First-principles data

1. (101) surface of α-cristobalite SiO2 with 4.9 Q³ silanols/nm², band of the Hf-Cl stretch of Cl bonded to Hf (mixed with the motion of the slab's own bonds; 3 modes per cell) at the reacting site after the step Al-O-H* + HfCl4 → Al-O-HfCl3* + HCl (earlier: AlMe3 monomer binds at O-H and loses Me as CH4, then H2O replaces the grafted group's Me with OH, releasing CH4 (twice)), cell covering 1.6 square nanometres: r²SCAN+rVV10 (remark: such values missed their lab check in r2SCAN+rVV10; the product may have lower forms; less sure, as it couples to atoms that were held) intensity-weighted mean harmonic frequency 362 cm⁻¹, harmonic freq. (deuterated, H → D) 365 cm⁻¹